Zr2Ti2Te5Se3, 2D form by PBE (remark: doubtful) => electron work function 4.95 eV
NbC, (001) thin film, thickness ~11 Å, Ta replacing the outermost Nb atoms by PBEsol => electron work function 3.82 eV
CdI2-type FeBr2 (P-3m1), sheet, 4 layers by rev-vdW-DF2 => electron work function 5.42 eV
orthorhombic PtSi (Pnma), (100) surface, 5.6 Å film by PBEsol => electron work function 5.15 eV [measured: PtSi (Pnma): work function 5.4 eV (approximate mid-value of reported values)]
TaSSe (#11), 2D form, 3-layer-thick film by PBE+D3(BJ) => electron work function 4.89 eV
TaNbN2(10-10) surface (#164), 5.0 Å thick by WC => electron work function 4.14 eV
VBGe2(11-20) surface (#156), 5.4 Å thick by LDA => electron work function 4.47 eV
NiAs-type VP(10-10) surface, 13.6 Å thick by MS2 => electron work function 4.81 eV
TiNbCN(11-20) surface (#160), 6.1 Å thick by PBE => electron work function 3.50 eV
WC-type NbN (P-6m2), (11-20) surface, 8.8 Å film by PBE => electron work function 4.06 eV [measured: NbN (phase not stated): work function 3.92 eV]
CaSb2(010) surface (#11), 6.4 Å thick by WC (remark: doubtful) => electron work function 3.88 eV
HfNiSi2(100) surface (#31), 3.8 Å thick by vdW-DF => electron work function 4.27 eV
ZrTi2N3(001) surface (#71), 9.3 Å thick by PBE => electron work function 3.36 eV
Mg3Au(0001) surface (#194), 4.3 Å thick by PBE => electron work function 2.96 eV
Pb2STe(11-20) surface (#166), 6.5 Å thick by PBEsol => electron work function 4.40 eV
Ag2PdO2(100) surface (#71), 9.2 Å thick by r2SCAN => electron work function 4.86 eV